DFT results

Compound  Case  Method  Remark  Result
thermal ALD of TaN on N-terminated ε-TaN(10-11) from TaF5, then N2H4  doses: 10 Pa for 2 s then 100 Pa for 10 s, with 5 s purges  a mean-field microkinetic model on rev-vdW-DF2 (worse than guessing on published processes)  this model missed its lab check; the model lacks some of a nitride's states, so a lack of growth may be false; no growth of TaN; that may be false, as this functional puts deposition too far uphill; the amount may depend on the film's assumed reach  net N atom uptake per ALD cycle at 200 °C 0.00 atoms/nm²; net Ta atom uptake per ALD cycle at 200 °C 0.00 atoms/nm²
thermal ALD of TiN on N/Ti-terminated TiN(100) using TiBr4, H2 and NH3 in sequence  doses: 10 Pa for 2 s then 100 Pa for 10 s then 100 Pa for 10 s, with 5 s purges  a mean-field microkinetic model on rev-vdW-DF2 (worse than guessing on published processes)  this model missed its lab check; the model lacks some of a nitride's states, so a lack of growth may be false; whether it grows is reversed if a metal atom can join or leave the film with one halogen; no growth of TiN; that may be false, as this functional puts deposition too far uphill  net N atom uptake per ALD cycle at 100 °C 0.00 atoms/nm²; net Ti atom uptake per ALD cycle at 100 °C 0.00 atoms/nm²; net N atom uptake per ALD cycle at 200 °C 0.00 atoms/nm²; net Ti atom uptake per ALD cycle at 200 °C 0.00 atoms/nm²; net N atom uptake per ALD cycle at 300 °C 0.00 atoms/nm²; net Ti atom uptake per ALD cycle at 300 °C 0.00 atoms/nm²